Computed values

The band of the symmetric Hf-O stretch of O bonded to two Hf (mixed with the symmetric Hf-O stretch of OH bonded to two Hf; one mode per cell) at the reacting site after the step Hf-O-H* + HfCl4 → Hf-O-HfCl3* + HCl (earlier: HfCl4 binds at O-H and loses Cl as HCl, then H2O replaces the grafted group's Cl with OH, releasing HCl (three times)) on hydroxylated (101) face of α-cristobalite SiO2 with 4.9 OH nm⁻² present as single silanols (cell area 1.6 nm²) was studied in r²SCAN+rVV10 (remark: the product may have lower forms), where its average length of the bonds undergoing the stretching vibration equals 1.956 angstrom and its longitudinal Cartesian force constant between the bonded atoms equals 17.5 eV/Å².